Calculated properties

According to r2SCAN+rVV10, the ordered K₀.₅Rb₀.₅Au (110) surface [Fm3̄m, no. 225] (8.7 Å thick) (remark: doubtful: it includes the strain energy of another functional's geometry) has an E_surf of 0.3 J m-2. At the BLYP level, the B20 manganese monosilicide (001) surface (6.7 Å thick) (remark: doubtful: it includes the strain energy of another functional's geometry) shows an E_surf of 1.4 J m-2. According to PBE, the ordered Mg₀.₂Cd₀.₈Te (100) surface [Imm2, no. 44] (7.0 Å thick) has an E_surf of 0.2 J m-2. According to MACE-MPA-0 (machine-learned potential), the (010) surface of Zr2VCoH6 [Amm2] (3.6 Å film) has an E_surf of 1.4 J m-2.